harmonic transition-state theory on r²SCAN+rVV10//rev-vdW-DF2 predicts that the surface step CH₃C(O)CHC(CH₂)O* + O* → CH₂C(O)CHC(CH₂)O* + OH* on the (211) face of rhodium (remark: the same calculation in rev-vdW-DF2 missed its lab check on barriers; the barrier may be too low, as DFT didn't follow the whole path; the slab's lower magnetic state isn't used) has a log10 of the site-normalized forward rate constant in s⁻¹ at unit coverages, 200 °C of 3.4, a log10 of the site-normalized forward rate constant in s⁻¹ at unit coverages, 300 °C of 5.0, a log10 of the site-normalized forward rate constant in s⁻¹ at unit coverages, 400 °C of 6.1 and a log10 of the backward rate constant in site⁻¹ s⁻¹ at 300 °C and unit coverages of 0.9.

r²SCAN gives O-vacancy defect near the interface of an amorphous HfO₂ film on amorphous In₂O₃ (1.0 Å into the amorphous HfO2 from interface 1, total charge +1, reaction: H in the O vacancy → the vacancy + H on a nearby anion) (remark: one path at one site in one model; not checked against measurements) an activation energy of the forward reaction of 1.56 eV, an energy of the transition state relative to the final state of 1.53 eV and an energy change of the reaction (products minus reactants) of 0.03 eV.

r²SCAN+rVV10 predicts that the etch step (*O)3SiF + CF4(g) → (*O)2SiF2 + *OCF3 (CF4 breaking the Si-O back bond) on low-cristobalite SiO₂(101) surface with 4.9 F per 100 Å² (1.63 nm² surface cell) has a Si-F distance at the transition state (a bond that the reaction forms) of 1.74 Å, a O-C distance at the transition state (a bond that the reaction forms) of 2.35 Å, a fluorine–carbon separation in the transition state for the bond that breaks of 2.19 angstrom, a silicon–oxygen separation in the transition state for the bond that breaks of 1.70 angstrom and a lower bound on the imaginary frequency of the transition state of 231 cm^-1.

r²SCAN+rVV10 gives the reaction CH4(g) + H* → CH3* + H2(g) (exchange with a surface group; the two bonds swap partners) at a surface C atom at a step's edge on bilayer-stepped 4H-SiC(0001):H surface (2.62 nm² surface cell) a length of the newly formed C-C bond in the product of 1.56 angstrom.

r²SCAN-D4//ωB97X-D3(BJ) gives the gas-phase dissociative ionization e⁻ + ZnH(NEtMe) → Zn(NEtMe) + H⁺ + 2 e⁻ (remark: not checked against measurements) an E_th (thermochemical, 0 K) of 17.03 eV.

LAK + Landauer transport predicts that B impurity at the bcc Mo Σ5 (210)[001] symmetric tilt GB (occupying Mo lattice sites, 1.13 solutes per nm²) (remark: the same calculation in r2SCAN missed its lab check on pure metals' clean boundaries; the solute changed the boundary's structure; may not be converged) has a solute contribution to the specific grain boundary resistance of -0.078 fΩ m², a resistance–area product (RA) of 0.914 fΩ m², an average electron reflection coefficient of 51.6 % and a G/A (Landauer) of 0.5646 ×10¹⁵ S/m².

GGA-PBEsol gives Mg-substituted polar orthorhombic HfO₂ with Mg on 3.12% of cation sites and 1.56% of the O sites vacant to compensate it (-2% biaxially strained (111) film, disorder represented by a single Hf₃₁MgO₆₃ SQS, concerted polarization flip via Pbcm as the oxygens pass between cations from one side of their plane to the other) (remark: not checked against measurements) an energy barrier for polarization reversal of 149.2 meV per formula unit, an E_reversed − E_initial (dopants fixed in place) of 0.7 meV per formula unit and a half of the polarisation reversal 2P_s along the c-axis of 65.2 μC cm⁻².

r²SCAN ΔSCF on r²SCAN+rVV10 geometries gives a C atom (in C2H5; bonded to 3 H and C) of reacted ZnEt2 (split into C2H5Zn (on N and Si) and C2H5 (on Si)) on clean β-Si₃N₄(0001) slab (surface coverage 0.67 nm⁻²) (remark: not checked against measurements; the surface is metastable, as it has a lower form; other products may be lower) a core-level C 1s binding-energy shift (relative to C bonded to 3 H and C in gaseous ZnEt2) of -0.59 eV, an initial-state part of the C 1s shift (relative to C bonded to 3 H and C in gaseous ZnEt2) of 0.55 eV and a final-state (screening) part of the C 1s shift (relative to C bonded to 3 H and C in gaseous ZnEt2) of -1.14 eV.

scalar-relativistic CCSD(T) gives the isolated neutral Co–Ba diatomic system (lowest state found, impact parameter b = 0, vs. E_cm) (remark: not checked against measurements) a minimum approach distance at an energy of 3 eV of 1.734 angstrom, a minimum approach distance at an energy of 10 eV of 1.530 angstrom, a minimum approach distance at an energy of 30 eV of 1.323 angstrom, a minimum approach distance at an energy of 100 eV of 1.077 angstrom, a minimum approach distance at an energy of 300 eV of 0.862 angstrom and a minimum approach distance at an energy of 1000 eV of 0.630 angstrom.

PBEsol with a finer k-mesh on r²SCAN+rVV10 geometries gives a wurtzite Al₀.₆₇Sc₀.₃₃N(0001) capacitor with short-circuited Rh(110) electrodes (single-domain ordered-alloy slab with 8 cation planes, minority cations forming zigzag chains, fcc rhodium strained to fit the slab, atomically abrupt interfaces) (remark: the same calculation in r2SCAN+rVV10 missed its lab check; the electrode is strained by up to 5.0%; includes any change in the interface's bonding) an electron barrier change ΔΦ_n upon polarization switching (away from the electrode minus toward it) of 0.83 eV.

transition-state theory on HSE06-D3(BJ)//r²SCAN+rVV10 (no better than guessing on published processes) gives the initial uptake of PCl3 with no inhibitor on Si(100) (bare, buckled dimers, p(2×2)) vs. HfO₂ (amorphous, 6.7 OH nm⁻²) (precursor partial pressure 10 Pa) (remark: r2SCAN+rVV10 missed its lab check on sticking probabilities; first steps on ideal surfaces, not a film's selectivity; one patch of a glass that a learned potential made; the limits are for a further step that takes 1 s or no time; this approach missed its lab check on selectivity; uptake on bare Si may be too high) a lower bound for the base-10 logarithm of the ratio of uptake rates on clean, unterminated Si versus HfO₂ at 600 °C of 2.6 and an upper limit of log10 selectivity (ratio of uptake rates) for bare Si over HfO₂ at 600 °C of 4.1.

HSE predicts that Sn substituting for Si (Sn_Si) in sinoite (disilicon dinitride oxide) (net magnetization 0 μB (q = 0), 1 μB (q = -1)) (remark: one charge is never the lowest (negative U); such energies were too low in their lab check) has a vertical excitation energy from the defect level to the CBM, initial charge state -1 of 3.28 eV and an E_em for hole capture at q = -1 (vertical, if radiative) of 3.32 eV.